formula & space group & functional & atomic volume [Å³/atom] \\
\hline
Li4TiMo12S16 & P-1 & r²SCAN & 17.2 \\
GaSi3 & P3 & r²SCAN & 20.4 \\
BiScSe3 & Fddd & r2SCAN+rVV10 & 27.9 \\
Ti3AlP4 & Pm & r2SCAN+rVV10 & 16.5 \\